DFT results

| Crystal | Symmetry | Theory | Remark | ΔHf [eV atom⁻¹] |
|---|---|---|---|---|
| orthorhombic As1 Co5 | Cmmm | rMS-RPBEl | doubtful: it includes the strain energy of another functional's geometry | -0.01 |
| tetragonal P2 Sr1 Zn2 | I4/mmm | GGA-PBEsol | - | -0.63 |
| Sr2ZnN2 | C2/m | PET-OMat-S (machine-learned potential) | - | -0.52 |
| rhombohedral B2 Ga2 O7 Sr1 | R32 | r²SCAN | - | -2.53 |
| orthorhombic Ge4 Nb1 Ti1 | F222 | TM | - | -0.56 |
| KBaP | F-43m | PBEsol+D3(BJ) | - | -0.72 |
| TaV3P2 | I4mm | GGA-PBEsol | - | -0.80 |
| cubic Al1 Cu1 Rh1 Ti1 | F-43m | r²SCAN+rVV10 | - | -0.67 |